First-principles data

RuMo5Al2 (P-4m2, No. 115) / DFT (r2SCAN) / E_form -0.25 eV/atom
SrCaSb (I4/mmm, No. 139), at p = 2 GPa / r2SCANh (remark: doubtful) / computed energy band gap 0.64 eV